Simulation summary

- [Mn(H2O)6]³⁺ dissolved in water, high-spin octahedral, S = 2: B3LYP-D4/C-PCM with no outer waters O-H bond length of the most positive H 0.977 Å, zero-point energy 394.2 kJ/mol, coordination number of Mn 6
- [Sn(C6H5O7)(H2O)]⁻ in aqueous solution, distorted seesaw, singlet, ligand bound by 1 alcohol O and 2 carboxyl O, protonated at carboxyl O; ligand, in any protonation state: citrate: B3LYP-D4/C-PCM with no outer waters O-H bond length of the most positive H 0.970 Å, zero-point energy 368.7 kJ/mol, coordination number of Sn 4
- aqueous [Cu(CH4N2O)(H2O)2]⁺ ion, distorted T-shaped, singlet, ligand bound by 1 carbonyl O; ligand, in any protonation state: urea: B3LYP-D4/C-PCM with no outer waters O-H bond length of the most positive H 0.972 Å, zero-point energy 294.6 kJ/mol, coordination number of Cu 3
- [Ta(NH2O)(OH)4(H2O)] in aqueous solution, distorted pentagonal bipyramidal, singlet, ligand bound by 1 O on N and 1 amine N; ligand, in any protonation state: hydroxylamine: B3LYP-D4/C-PCM with no outer waters O-H bond length of the most positive H 0.972 Å, zero-point energy 283.6 kJ/mol, coordination number of Ta 7
- [MoF2(OH)3(H2O)]⁻ in aqueous solution, distorted octahedral, triplet: B3LYP-D4/C-PCM with no outer waters O-H bond length of the most positive H 0.971 Å, zero-point energy 176.0 kJ/mol, coordination number of Mo 6
- aqueous [MoO(OH)2(H2O)3]⁺ ion, distorted octahedral, S = 1/2: B3LYP-D4/C-PCM with no outer waters O-H bond length of the most positive H 0.974 Å, zero-point energy 273.8 kJ/mol, coordination number of Mo 6
- [Hg(OH)2(H2O)] in aqueous solution, T-shaped, singlet: B3LYP-D4/C-PCM with no outer waters O-H bond length of the most positive H 0.970 Å, zero-point energy 125.4 kJ/mol, coordination number of Hg 3
- [Ru(C3H2O4)(H2O)4] in aqueous solution, octahedral, singlet, ligand bound by 2 carboxyl O; ligand, in any protonation state: malonate: B3LYP-D4/C-PCM with no outer waters O-H bond length of the most positive H 0.972 Å, zero-point energy 408.7 kJ/mol, coordination number of Ru 6